Computed values

At the harmonic transition-state theory on RPBE//rev-vdW-DF2 level, the elementary step Ir(CH2CHCH2)* + O* → Ir(CH2CHCH)* + OH* on Ir(100) shows a log10 k_fwd (s⁻¹ per site, unit coverages) at 200 °C of 5.4, a log10 k_fwd (s⁻¹ per site, unit coverages) at 300 °C of 6.7, a log10 k_fwd (s⁻¹ per site, unit coverages) at 400 °C of 7.6 and a log10 of the backward rate constant in site⁻¹ s⁻¹ at 300 °C and unit coverages of 4.2.
At the harmonic transition-state theory on optB88-vdW//rev-vdW-DF2 level, the dissociation step H2(a) → 2 H(a) over Rh(211) with a Cp ligand density of 2.2 nm⁻² (A = 1.78 nm²) (remark: the same calculation in rev-vdW-DF2 missed its lab check on clean surfaces' barriers; the layer rearranges into a higher form than its reference, and a lower one may exist; it may split as it lands) shows a 200 °C forward rate constant, log10(k/s⁻¹) of 10.2, a 300 °C forward rate constant, log10(k/s⁻¹) of 10.8 and a 400 °C forward rate constant, log10(k/s⁻¹) of 11.3.
At the harmonic transition-state theory on optB88-vdW//rev-vdW-DF2 level, MoCl5* + H* → MoCl4* + HCl* on Mo(321) predosed to 10.8 H per nm² (A = 1.11 nm²) (remark: the same calculation in rev-vdW-DF2 missed its lab check on clean surfaces' barriers; it may split as it lands; the barrier may be far too high, as the path may not begin at the reactant's lowest pose; the layer rearranges into a higher form than its reference, and a lower one may exist; the path's real top is probably higher; only an estimate, as no saddle converged; may be too fast, as any rise to the separated fragments isn't counted) shows a log10 k_fwd (s⁻¹ per site, unit coverages) at 200 °C of -5.3, a log10 k_fwd (s⁻¹ per site, unit coverages) at 300 °C of -1.5 and a log10 k_fwd (s⁻¹ per site, unit coverages) at 400 °C of 1.2.
At the harmonic transition-state theory on optB88-vdW//rev-vdW-DF2 level, the reaction AlH3(N(CH3)3)* → AlH3* + N(CH3)3* on Al-terminated RuAl(100) precovered with 2.5 acac per nm² (1.61 nm² cell, acac: acetylacetonate) (remark: the same calculation in rev-vdW-DF2 missed its lab check on clean surfaces' barriers; the barrier may be too high, as the path starts above the reactants' lowest state; may be too fast, as any rise to the separated fragments isn't counted) shows a 200 °C forward rate constant, log10(k/s⁻¹) of 4.2, a 300 °C forward rate constant, log10(k/s⁻¹) of 5.9, a 400 °C forward rate constant, log10(k/s⁻¹) of 7.1 and a log10 of the reactive sticking probability at 300 °C, assuming no blocking by the layer of 0.0.
At the harmonic transition-state theory on rev-vdW-DF2 level, the reaction Ru(acac)2(CO)2* → Ru(acac)2(CO)* + CO* on Ru(0001) precovered with 4.4 C2H5 per nm² (1.59 nm² cell, acac: acetylacetonate) (remark: this method missed its lab check on clean surfaces' barriers; the layer rearranges into a higher form than its reference, and a lower one may exist; the search may have missed a lower arrangement of the layer; may be too fast, as any rise to the separated fragments isn't counted) shows a 200 °C forward rate constant, log10(k/s⁻¹) of 8.6, a 300 °C forward rate constant, log10(k/s⁻¹) of 9.3 and a 400 °C forward rate constant, log10(k/s⁻¹) of 9.8.